Computed values

According to r2SCAN, Na₃Y₃TcO₈ in #166 has a conduction-band density-of-states effective mass of 5.2 mₑ, a N_c at 300 K of 3e+20 cm^-3, a separation between the lowest conduction band and the next one of the same spin of 0.07 eV, a hole effective mass m_h* of 3.1 mₑ, a density-of-states mass m_d* for holes of 4.2 mₑ and an effective valence band density of states (300 K) of 2.2e+20 cm^-3.

At the r2SCAN+rVV10 level, C₁₂H₂₀BPSi in #4 shows a conduction-band density-of-states effective mass of 4.2 mₑ, a N_c at 300 K of 2.2e+20 cm^-3, a gap to the next-higher conduction band of 0.09 eV, a hole effective mass m_h* of 4.2 mₑ, a density-of-states mass m_d* for holes of 4.0 mₑ and an effective valence band density of states (300 K) of 2e+20 cm^-3.

According to r2SCAN, La₄Ga₂O₉ in #14 has a conduction-band density-of-states effective mass of 0.55 mₑ, a N_c at 300 K of 1e+19 cm^-3, a gap to the next-higher conduction band of 0.68 eV, a hole effective mass m_h* of 15 mₑ, a density-of-states mass m_d* for holes of 14 mₑ and an effective valence band density of states (300 K) of 1.3e+21 cm^-3.

At the r2SCAN level, CdNp4O12 in P-1 shows a conduction-band density-of-states effective mass of 3.7 mₑ, a N_c at 300 K of 1.8e+20 cm^-3, a separation between the lowest conduction band and the next one of the same spin of 0.02 eV, a ΔE from CBM to opposite-spin CBM of 0.06 eV, a hole effective mass m_h* of 15 mₑ and a density-of-states mass m_d* for holes of 8.8 mₑ.

According to r2SCAN+rVV10, C₄H₁₂N₁₈O₄Zn in #14 has a conduction-band density-of-states effective mass of 9.1 mₑ, a N_c at 300 K of 6.8e+20 cm^-3, a gap to the next-higher conduction band of 0.00 eV, a hole effective mass m_h* of 8.0 mₑ, a density-of-states mass m_d* for holes of 9.7 mₑ and an effective valence band density of states (300 K) of 7.6e+20 cm^-3.

At the r2SCAN+U+rVV10 level, KCuMoCl6 in C2/c shows a conduction-band density-of-states effective mass of 15 mₑ, a N_c at 300 K of 1.4e+21 cm^-3, a separation between the lowest conduction band and the next one of the same spin of 0.00 eV, a hole effective mass m_h* of 19 mₑ, a density-of-states mass m_d* for holes of 8.5 mₑ and an effective valence band density of states (300 K) of 6.2e+20 cm^-3.

At the r2SCAN+rVV10 level, Tl₄Nd₃DyS₈ in #166 shows a conduction-band density-of-states effective mass of 1.2 mₑ, a N_c at 300 K of 3.3e+19 cm^-3, a gap to the next-higher conduction band of 0.10 eV, a hole effective mass m_h* of 0.36 mₑ, a density-of-states mass m_d* for holes of 0.38 mₑ and an effective valence band density of states (300 K) of 5.8e+18 cm^-3.

At the r2SCAN+rVV10 level, MgMnGa4Se8 in C2 shows a conduction-band density-of-states effective mass of 0.27 mₑ, a N_c at 300 K of 3.6e+18 cm^-3, a separation between the lowest conduction band and the next one of the same spin of 0.27 eV, a hole effective mass m_h* of 2.9 mₑ, a density-of-states mass m_d* for holes of 4.4 mₑ and an effective valence band density of states (300 K) of 2.3e+20 cm^-3.

According to r2SCAN, RbNa₂PuF₆ in #146 has a conduction-band density-of-states effective mass of 27 mₑ, a N_c at 300 K of 3.5e+21 cm^-3, a separation between the lowest conduction band and the next one of the same spin of 0.07 eV, a ΔE from CBM to opposite-spin CBM of 1.06 eV, a density-of-states mass m_d* for holes of 34 mₑ and an effective valence band density of states (300 K) of 5.1e+21 cm^-3.

According to r2SCAN+U, Cs₂U₂O₅F₂ in #12 has a conduction-band density-of-states effective mass of 6.6 mₑ, a N_c at 300 K of 4.3e+20 cm^-3, a separation between the lowest conduction band and the next one of the same spin of 0.10 eV, a hole effective mass m_h* of 42 mₑ, a density-of-states mass m_d* for holes of 24 mₑ and an effective valence band density of states (300 K) of 2.9e+21 cm^-3.

At the r2SCAN+U level, Fe₃₈O₃₉ in #2 shows a conduction-band density-of-states effective mass of 15 mₑ, a N_c at 300 K of 1.5e+21 cm^-3, a separation between the lowest conduction band and the next one of the same spin of 0.00 eV, a density-of-states mass m_d* for holes of 13 mₑ, an effective valence band density of states (300 K) of 1.1e+21 cm^-3 and a spacing between the uppermost valence band and the next one of like spin of 0.26 eV.

At the r2SCAN+U level, TlUF₅ in #14 shows a conduction-band density-of-states effective mass of 15 mₑ, a N_c at 300 K of 1.5e+21 cm^-3, a separation between the lowest conduction band and the next one of the same spin of 0.00 eV, a ΔE from CBM to opposite-spin CBM of 0.93 eV, a hole effective mass m_h* of 24 mₑ and a density-of-states mass m_d* for holes of 11 mₑ.

At the r2SCAN level, Rb2KMg3H9 in R-3m shows a conduction-band density-of-states effective mass of 0.42 mₑ, a N_c at 300 K of 6.7e+18 cm^-3, a gap to the next-higher conduction band of 1.07 eV, a hole effective mass m_h* of 1.1 mₑ, a density-of-states mass m_d* for holes of 2.6 mₑ and an effective valence band density of states (300 K) of 1.1e+20 cm^-3.

At the r2SCAN level, Ac₂AgPuO₈ in #2 shows a conduction-band density-of-states effective mass of 1.1 mₑ, a N_c at 300 K of 2.7e+19 cm^-3, a separation between the lowest conduction band and the next one of the same spin of 0.45 eV, a ΔE from CBM to opposite-spin CBM of 0.21 eV, a hole effective mass m_h* of 5.4 mₑ and a density-of-states mass m_d* for holes of 9.4 mₑ.

At the r2SCAN+U+rVV10 level, RbCoMoCl6 in C2 shows a conduction-band density-of-states effective mass of 21 mₑ, a N_c at 300 K of 2.4e+21 cm^-3, a separation between the lowest conduction band and the next one of the same spin of 0.67 eV, a ΔE from CBM to opposite-spin CBM of 1.16 eV, a hole effective mass m_h* of 4.0 mₑ and a density-of-states mass m_d* for holes of 2.4 mₑ.

According to r2SCAN+U, WP₄O₁₂ in #15 has a conduction-band density-of-states effective mass of 19 mₑ, a N_c at 300 K of 2.1e+21 cm^-3, a separation between the lowest conduction band and the next one of the same spin of 0.97 eV, a density-of-states mass m_d* for holes of 20 mₑ, an effective valence band density of states (300 K) of 2.2e+21 cm^-3 and a spacing between the uppermost valence band and the next one of like spin of 0.16 eV.